Computed values

We ran r2SCAN on IrPb2 [Fm-3m] and found that its reflectivity at 589 nm is 69.12 %, its real part of the complex refractive index at 589 nm is 2.819, its optical extinction coefficient at a wavelength of 589 nm is 4.683, its real part of the complex refractive index at 193 nm is 1.361 and its optical extinction coefficient at a wavelength of 193 nm is 2.168.